DFT results

We ran DD-RSH-CAM on interstitial Cl in alpha-NbO2 in I41/a (remark: the guest may have taken a host atom's site; this charge state isn't settled) and found that its dNN(Cl–Nb) at q = +7 is 2.42 Å.